DFT results

compound & space group & theory & result \\
\hline
orthorhombic CeRhGe & Pnma & DFT (r2SCAN) & mass density 8.96 g cm⁻³; formation energy with respect to competing phases 25 meV atom⁻¹; cohesive energy 5.38 eV atom⁻¹; D(E$_{F}$) 0.45 per eV per atom \\
monoclinic GaV$_{3}$O$_{9}$ & C2/c & r2SCAN+U+rVV10 & mass density 3.20 g cm⁻³; formation energy with respect to competing phases 30 meV atom⁻¹ \\